[PET-MAD-S 1.6 (machine-learned potential)] InGa6As5P2 (Imm2): lowest optical phonon at the zone centre (negative if imaginary) = 45.62 cm⁻¹
[PET-OMat-S (machine-learned potential)] Hf3Zr2O10 (R-3m): lowest optical phonon at the zone centre (negative if imaginary) = 68.58 cm⁻¹